DFT results

Ta₃Si₅C₈ [P3m1] by mBEEF -> calculated band gap 0.0 eV
Pd₄Ag₅ [C2/m], under biaxial strain of +0.75% in the (001) plane by GGA-PBEsol -> volume 16 Å³ per atom
MgPb₂Hg₂Te₅ [Imm2] by AK13 -> hole mass (harmonic mean over directions) 0.739 m_e
S [C2/c] by PBEsol0 -> calculated smallest direct gap 4.096 eV